{"formula": "tetragonal Zn4SbPI2", "sg": "No. 121", "xc": "HSE", "calculated band-gap energy [eV]": 2.1}
{"formula": "wurtzite cadmium(II) selenide", "case": "temperature: 300", "experimental value": "thermal conductivity = 6.9 W/(m K) (hexagonal, point group 6mm, single crystal, along c, 293 K)", "xc": "r²SCAN", "c-axis lattice thermal conductivity at 300 K from the Boltzmann transport equation with r2SCAN [W/m-K]": 7.29}
{"formula": "monoclinic Sr3YO4", "sg": "No. 12", "xc": "r2SCAN+rVV10", "atomic volume [Å^3/atom]": 16}
{"formula": "tetragonal NaLi3Cu2Sn2", "sg": "No. 122", "xc": "r²SCAN", "crystallographic density D_x [g/cm3]": 5.14, "decomposition energy (negative if stable) [meV atom⁻¹]": 57, "E_coh [eV per atom]": 2.76, "total DOS at the Fermi energy [per eV per atom]": 0.31}
{"formula": "trigonal Sn3AsTe2", "sg": "No. 164", "xc": "GGA-PBEsol", "compression modulus [GPa]": 55}
{"formula": "orthorhombic LaWB4", "sg": "No. 55", "xc": "GGA-PBEsol", "shear modulus G [GPa]": 185, "E [GPa]": 430}
{"formula": "monoclinic VMoO5F", "sg": "No. 4", "xc": "Meep, on r2SCAN+U with the gap of HSE06", "wire-grid polarizer extinction ratio at 248 nm [dB]": 40.9, "248 nm transmittance as a wire-grid polarizer [%]": 40}
{"formula": "triclinic KSbO(OH)4", "sg": "No. 2", "xc": "r²SCAN", "net magnetization [Bohr magnetons per atom]": 0.0}
{"formula": "monoclinic In2Ga2SiTe4", "sg": "No. 5", "case": "temperature: 600, bands: hse06, carriers: electrons, doping: 19", "xc": "phonons at Γ and the response to a field (r2SCAN+rVV10)", "static dielectric constant ε_s (AMSET input)": 12.8, "effective energy of the polar optical phonons [meV]": 21}
{"formula": "Th2Te5", "sg": "Cmcm", "xc": "r2SCAN+D4", "ΔE_f [eV per atom]": -1.2}
{"formula": "KNaLiAs", "sg": "P63mc", "xc": "HSE", "κ_lat (a axis, 300 K, HSE06 BTE) [W/m-K]": 2.00, "lattice contribution to the thermal conductivity along b at 300 K (Boltzmann transport, HSE06 hybrid functional) [W/m-K]": 2.00, "c-axis lattice thermal conductivity at 300 K from the Boltzmann transport equation with HSE06 [W/m-K]": 0.90, "Λ at κ_cum/κ_L = 0.5 (HSE06 phonon BTE, 300 K) [nm]": 16.3, "directionally averaged lattice thermal conductivity κ_L of the isotopically pure crystal at 300 K from the HSE06 phonon BTE [W/m-K]": 1.65, "4ph share of the total scattering rate of heat-carrying phonons at 300 K (HSE06 phonon BTE) [%]": 12.3}
{"formula": "CsAu", "sg": "Fm-3m", "experimental value": "CsAu (CsCl type, Pm-3m): optical gap = 2.6 eV (298 K)", "xc": "DD-r2SCANH with spin-orbit coupling", "calculated band-gap energy [eV]": 3.4}
{"formula": "orthorhombic GeSi9C10", "sg": "No. 25", "xc": "r²SCAN", "shear modulus G [GPa]": 199, "E [GPa]": 460}
{"formula": "Li3UO3N", "sg": "P63/mmc", "xc": "r²SCAN", "crystallographic density D_x [g/cm3]": 5.74, "E_coh [eV per atom]": 5.18}
{"formula": "2H-BaCoO3", "sg": "P63/mmc", "xc": "HSE", "calculated E_g (direct) [eV]": 2.60}
{"formula": "monoclinic AgAsS2", "sg": "No. 9", "experimental value": "AgAsS2 (phase not stated): smallest direct gap = 2.14 eV (293 K, photoconductivity spectral maximum)", "xc": "HSE", "calculated E_g (direct) [eV]": 1.40}
{"formula": "triclinic RbGaSi7Te12", "sg": "No. 1", "xc": "GGA-PBEsol", "shear modulus G [GPa]": 3, "E [GPa]": 8}
{"formula": "Zr2CBr2", "sg": "P-3m1", "xc": "r2SCAN+D4", "atomic volume [Å^3/atom]": 20}
{"formula": "tetragonal ScSbO4", "sg": "No. 109", "case": "temperature: 300", "xc": "r²SCAN", "c-axis lattice thermal conductivity at 300 K from the Boltzmann transport equation with r2SCAN [W/m-K]": 22.10}
{"formula": "(12-32) rhombohedral KVCl6 surface", "sg": "No. 148", "xc": "r2SCAN+rVV10", "surface energy σ [J/m^2]": 0.2}
{"formula": "tetragonal Pb2MoO4", "sg": "No. 81", "case": "temperature: 300", "xc": "r²SCAN", "max. principal κ_L (300 K, BTE, r2SCAN) [W/m-K]": 1.99, "κ_L (avg., isotopically pure, 300 K, r2SCAN-BTE) [W/m-K]": 1.50, "four-phonon contribution to the total scattering rate of heat-carrying phonons at 300 K (BTE, r2SCAN) [%]": 6.9, "thermal-conductivity-weighted median phonon mean free path at 300 K from r2SCAN BTE calculations [nm]": 80.6, "r2SCAN phonon thermal conductivity in the a direction at 300 K from Boltzmann transport theory [W/m-K]": 1.24, "κ_lat,b (300 K, BTE, r2SCAN) [W/m-K]": 1.24}
{"formula": "hexagonal V2WC3", "sg": "No. 194", "xc": "GGA-PBEsol", "net magnetization [Bohr magnetons per atom]": 0.0}
{"formula": "(10-11) hexagonal Zr3S2 surface", "sg": "No. 194", "xc": "r²SCAN", "work function [eV]": 3.9}
{"formula": "trigonal SbSiTe3", "sg": "No. 162", "case": "carriers: electrons, per-atom: 0.05", "xc": "r²SCAN", "r2SCAN-calculated critical temperature for superconductivity at an electron doping level of 0.05 per atom [K]": 2.9, "superconducting critical temperature T_c at an electron doping of 0.05 per atom (anisotropic theory, r2SCAN) [K]": 3.0, "e-ph coupling parameter for 0.05 excess electrons per atom using the r²SCAN functional": 0.69, "ω_log (r2SCAN, electron doping of 0.05 e/atom) [meV]": 7.7}
{"formula": "orthorhombic CdPtO3", "sg": "No. 51", "xc": "HSE", "atomic volume [Å^3/atom]": 12}
{"formula": "rhombohedral TiMo2C2", "sg": "No. 166", "xc": "r²SCAN", "net magnetization [Bohr magnetons per atom]": 0.0}
{"formula": "orthorhombic bismuth tin oxide", "sg": "No. 19", "xc": "r2SCANh", "electronic dielectric constant": 4.67, "minimum optical phonon frequency at q = 0 [1/cm]": 31, "highest zone-centre phonon wavenumber with the longitudinal-optical (LO) correction [1/cm]": 747}
{"formula": "chalcopyrite AgFeSe2", "sg": "No. 122", "experimental value": "band gap = 0.23 eV (chalcopyrite)", "xc": "HSE", "calculated E_g (direct) [eV]": 1.81, "calculated band-gap energy (incl. SOC) [eV]": 1.67}
{"formula": "Cu3Ga", "sg": "I4/mmm", "case": "start: r²SCAN", "xc": "G0W0 from r2SCAN", "G0W0 electron lifetime at 2 eV [fs]": 17.8, "single-shot GW inelastic MFP of excited electrons at 2 eV [nm]": 19.4, "quasihole lifetime at 2 eV from one-shot GW [fs]": 23.8, "G0W0 hole inelastic mean free path at 2 eV [nm]": 5.6, "single-shot GW inelastic MFP of excited electrons at 5 eV [nm]": 4.6}
{"formula": "orthorhombic CmTiMoO6", "sg": "No. 33", "xc": "r2SCAN+U", "ΔE_f [eV per atom]": -2.9}
{"formula": "rhombohedral WAs2Te2", "sg": "No. 160", "xc": "HSE", "HSE06 hole complexity factor": 4.0, "m_h* in the lightest direction (HSE06) [m₀]": 0.38, "HSE06-calculated hole mass m_h along the highest-mass direction [m₀]": 1.84, "min[E_VB1(k) − E_VB2(k)] for the top two valence bands near the VBM (HSE06) [eV]": 0.86, "assured p-type complexity factor at the HSE06 level": 1.1, "assured HSE06 hole DOS effective mass [m₀]": 0.86}
{"formula": "monoclinic Ba2Sr2AsPH2", "sg": "No. 4", "xc": "r2SCAN+rVV10", "calculated band-gap energy [eV]": 1.5}